1. Zn2SiO4 phase III: HSE total magnetic moment per atom 0.00 μ_B/atom
2. LiMnO2 (I41/a): r2SCAN+U total magnetic moment per atom 0.00 μ_B/atom